O adatom on Mo(321) precovered with 3.0 (CH3)3CN per nm², slab area 1.67 × 10⁻¹⁴ cm² per cell by optB88-vdW//rev-vdW-DF2 (remark: the same calculation in rev-vdW-DF2 missed its lab check on clean surfaces; the layer has a lower arrangement that the search missed; the search may have missed a lower arrangement of the layer) => energy of formation from H2O(g) and H2(g) -1.88 eV
ruthenium monosilicide [Pm-3m], neutral silicon vacancy by PBEsol on r2SCAN geometries (remark: not checked against measurements) => formation energy referenced to bulk Si 0.92 eV
CH3C(CH3)NCH adsorbed on Al-terminated NiAl(100) by r2SCAN+rVV10//rev-vdW-DF2 (remark: the same calculation in rev-vdW-DF2 missed its lab check) => formation energy w.r.t. CH4(g) + NH3(g) + H2(g) 3.12 eV
OH on Si-precovered (14.8 nm⁻²), Si-terminated Mo3Si(110), slab area 1.35 × 10⁻¹⁴ cm² per cell by r2SCAN+rVV10//rev-vdW-DF2 (remark: the same calculation in rev-vdW-DF2 missed its lab check on clean surfaces; the layer has a lower arrangement that the search missed) => energy of formation from H2O(g) and H2(g) -0.99 eV, change in adsorption energy relative to the clean surface (positive = weaker binding) -0.16 eV
CHCHCCHCCH adsorbed on Rh(100) by optB88-vdW//rev-vdW-DF2 (remark: the same calculation in rev-vdW-DF2 missed its lab check) => energy of formation from CH4(g) and H2(g) 5.18 eV
AlH(CH3) adsorbed on Al-terminated Ni2Al3(10-11) by optB88-vdW//rev-vdW-DF2 (remark: the same calculation in rev-vdW-DF2 missed its lab check) => formation energy with respect to solid Al and gas-phase CH4 -0.47 eV
Si_Hf near the a-HfO2/a-In3GaZn2O8 interface, 2.5 Å into the amorphous HfO2 from interface 1, at a site bonded to 8 O, Fermi level at the VBM of amorphous In3GaZn2O8, against Si and hcp Hf by HSE06 hybrid DFT (remark: one site in one model; a hybrid's energy for a metal is a doubtful reference; not checked against measurements) => formation energy (q = +2) 1.21 eV, formation energy (q = +1) 2.63 eV
H_i near the a-La2O3/a-HfO2 interface, depth 5.3 Å in a-La2O3 from interface 2, q = +1: 1 La and 1 O neighbours, q = -1: 3 La neighbours, E_F = E_VBM(a-La2O3), referenced to gas-phase H2 by HSE06 hybrid DFT (remark: one site in one model; includes a wider rearrangement of the stack; not checked against measurements) => formation energy (q = -1) 2.80 eV